First-principles data

- monoclinic GeS2Se2Sn (Pm, no. 6): PBE+D3(BJ) average layer spacing d_avg 5.857 Å
- CoCuSi2, slab model of the (010) surface, ≈12-Å-thick layer, indices in the ordered crystal's lattice basis: LDA DOS near EF (about ±0.2 eV) 0.506 states/eV per atom